Computed values

Calculations on the (11-20) surface of GaAlNAs [P3m1] (5.4 Å film) with PBEsol yield a calculated smallest direct gap of 0.808 eV.
With r²SCAN, we obtain for Nb substituting for Zr (site 1 of 2) in HfZr2GeO8 [Pm] (1 in 4) a total magnetization of the cell of 1 Bohr magnetons and a maximum site-projected spin moment of 0.359 Bohr magnetons.